DFT results

When the reaction [C4H9O3P]H* + MoF6 → [C4H9O3P]MoF5* + HF at a full inhibitor layer of butylphosphonic acid (bound by BuPO3H2 + OH* → PC4H10O3* + H2O; 3.4 per nm²), less one molecule per cell, on amorphous SiO2 film surface with an areal OH density of 4.1/nm² (slab cell with a surface area of 1.45 nm²) is calculated with r²SCAN+rVV10 (remark: not checked against measurements; a higher saddle may lie on the way; from a constrained structure, not a true saddle; one patch of a glass that a learned potential made; the products lie above the transition state; the slab has a lower form; the top may be a constrained point on the way into the layer), the transition-state level, with the zero of energy at the separated reactants is -0.18 eV. We ran ωB97M-V//r²SCAN+rVV10 on the reaction [CH3O3S]* + Hf(NMe2)4 → NMe2* + [CH3O3S]Hf(NMe2)3 (Hf(NMe2)4 = tetrakis(dimethylamido)hafnium) at a full inhibitor layer of methanesulfonic acid (bound by MeSO3H + NH2* → CH3SO3* + NH3; 3.4 per nm²) on amorphous Si3N4 film surface with NH2 and NH site densities of 4.3 and 4.3 nm⁻², respectively (slab cell with a surface area of 1.16 nm²) (remark: not checked against measurements; a higher saddle may lie on the way; an unconfirmed saddle; its edge-sharing tetrahedra may be unusually reactive; one patch of a glass that a learned potential made; the slab has a lower form) and found that its transition-state level, with the zero of energy at the separated reactants is 2.72 eV and its surface reaction barrier starting from the adsorbed state is 3.67 eV. When the reaction O-H* + Ru(EtCp)2 → O-Ru(EtCp)* + EtCpH (Ru(EtCp)2 = bis(ethylcyclopentadienyl)ruthenium) at a full inhibitor layer of acetic acid (bound by AcOH + OH* → C2H3O2* + H2O; 5.4 per nm²), less one molecule per cell, on amorphous Al2O3 with 7.2 OH per nm² (1.11 nm² cell) is calculated with rev-vdW-DF2//r²SCAN+rVV10 (remark: not checked against measurements; from a constrained structure, not a true saddle; one patch of a glass that a learned potential made; the reference layer relaxed to a lower form; the slab has a lower form), the transition-state level, with the zero of energy at the separated reactants is 1.90 eV, the surface reaction barrier starting from the adsorbed state is 2.70 eV and the change in transition-state energy due to the inhibitor (inhibited − uninhibited, most favorable site on each) is 0.96 eV. When the reaction HfI4 → HfI3* + I* at a full inhibitor layer of ethanol (bound by EtOH → C2H5O* + ½ H2; 5.7 per nm²) on bare Ru(0001) (1.57 nm² cell) is calculated with r²SCAN+rVV10 (remark: not checked against measurements; from a constrained structure, not a true saddle; includes a rearrangement of the surface; other bonds change too; the inhibitors move aside, over an unknown barrier; the top may be a constrained point on the way into the layer), the transition-state level, with the zero of energy at the separated reactants is 0.47 eV and the change in transition-state energy due to the inhibitor (inhibited − uninhibited, most favorable site on each) is 6.05 eV. We ran r²SCAN+rVV10 on the reaction MeSO3H → CH3O3S* + H* (by C-H scission; MeSO3H = methanesulfonic acid) on clean W(110) surface (slab cell with a surface area of 1.13 nm²) (remark: this method missed its lab check on barriers; a lower path may exist) and found that its transition-state level, with the zero of energy at the separated reactants is -0.63 eV. When the reaction [C2H3O2]* + HfCp2Cl2 → Cl* + [C2H3O2]Hf(C5H5)2Cl* (HfCp2Cl2 = dichlorobis(cyclopentadienyl)hafnium) at a full inhibitor layer of acetic acid (bound by AcOH → C2H3O2* + ½ H2; 6.7 per nm²), less one molecule per cell, on clean Cu(111) surface (slab cell with a surface area of 1.48 nm²) is calculated with rev-vdW-DF2//r²SCAN+rVV10 (remark: not checked against measurements), the transition-state level, with the zero of energy at the separated reactants is 0.74 eV, the surface reaction barrier starting from the adsorbed state is 1.21 eV and the final-state energy with products adsorbed, relative to reactants at infinite separation is -0.86 eV. When the reaction Ru(tmm)(CO)3 → Ru(tmm)(CO)2* + CO (Ru(tmm)(CO)3 = tricarbonyl(trimethylenemethane)ruthenium) at a full inhibitor layer of acetic acid (bound by AcOH + OH* → C2H3O2* + H2O; 5.7 per nm²) on model of the native oxide film on cobalt, wurtzite CoO(0001) with bridging OH at a surface density of 5.7 nm⁻² (slab cell with a surface area of 1.40 nm²) is calculated with r²SCAN+rVV10 (remark: not checked against measurements; from a constrained structure, not a true saddle), the transition-state level, with the zero of energy at the separated reactants is 4.86 eV, the surface reaction barrier starting from the adsorbed state is 5.28 eV and the change in transition-state energy due to the inhibitor (inhibited − uninhibited, most favorable site on each) is 4.16 eV. We ran rev-vdW-DF2//r²SCAN+rVV10 on the reaction MoO2Cl2 → MoO2Cl* + Cl* at a full inhibitor layer of ethanethiol (bound by EtSH → C2H5S* + ½ H2; 5.0 per nm²), less one molecule per cell, on TiN(100) (clean surface) (slab cell with a surface area of 1.78 nm²) (remark: not checked against measurements; from a constrained structure, not a true saddle; its electronic state is in doubt; the inhibitors move aside, over an unknown barrier) and found that its transition-state level, with the zero of energy at the separated reactants is -1.87 eV, its surface reaction barrier starting from the adsorbed state is 0.58 eV and its change in transition-state energy due to the inhibitor (inhibited − uninhibited, most favorable site on each) is 1.38 eV. We ran r²SCAN+rVV10 on the reaction O-H* + MoCl5 → O-MoCl4* + HCl at a full inhibitor layer of aniline (bound by aniline + OH* → C6H6N* + H2O; 4.2 per nm²) on Cu2O(100) with 5.6 bridging OH per 100 Å² (model for the native oxide on copper) (slab cell with a surface area of 1.43 nm²) (remark: not checked against measurements) and found that its transition-state level, with the zero of energy at the separated reactants is 1.27 eV, its change in transition-state energy due to the inhibitor (inhibited − uninhibited, most favorable site on each) is 3.51 eV, its final-state energy with products adsorbed, relative to reactants at infinite separation is -0.17 eV and its overall reaction energy, separated reactants to separated products is 0.13 eV. We ran optB88-vdW//r²SCAN+rVV10 on the reaction O-H* + MoCl5 → O-MoCl4* + HCl at a full inhibitor layer of aniline (bound by aniline + OH* → C6H6N* + H2O; 4.2 per nm²) on amorphous HfO2 film surface with an areal OH density of 6.7/nm² (slab cell with a surface area of 1.19 nm²) (remark: not checked against measurements; one patch of a glass that a learned potential made) and found that its transition-state level, with the zero of energy at the separated reactants is 1.73 eV, its change in transition-state energy due to the inhibitor (inhibited − uninhibited, most favorable site on each) is 3.61 eV, its final-state energy with products adsorbed, relative to reactants at infinite separation is 0.17 eV and its overall reaction energy, separated reactants to separated products is 0.60 eV. We ran PBE0-D3(BJ) on r²SCAN+rVV10 geometries on the reaction Si-O + HF → Si-F + H-O of one molecule with one Si-O bond in SiO2 glass with six Si atoms per OH group (represented by Si36O75H6) (avg. over 3 typical bond sites) (remark: barely checked against measurements; the glass is a bond-switching model; probably about 0.2 eV too low, to judge by coupled cluster on molecules; at some sites the attacked bond doesn't fully break) and found that its energy of the transition state with respect to the separated reactants (free molecule and glass) is 1.07 eV and its barrier height from the molecule's lowest-energy configuration adjacent to the bond is 1.15 eV. When the reaction Ru(tmm)(CO)3 → Ru(tmm)(CO)2* + CO (Ru(tmm)(CO)3 = tricarbonyl(trimethylenemethane)ruthenium) at a full inhibitor layer of butanethiol (bound by BuSH + OH* → C4H9S* + H2O; 2.7 per nm²) on amorphous TiO2 with 4.1 OH per nm² (1.46 nm² cell) is calculated with optB88-vdW//r²SCAN+rVV10 (remark: not checked against measurements; one patch of a glass that a learned potential made), the transition-state level, with the zero of energy at the separated reactants is 1.09 eV, the surface reaction barrier starting from the adsorbed state is 2.04 eV, the change in transition-state energy due to the inhibitor (inhibited − uninhibited, most favorable site on each) is 0.37 eV, the final-state energy with products adsorbed, relative to reactants at infinite separation is 0.87 eV and the overall reaction energy, separated reactants to separated products is 0.88 eV.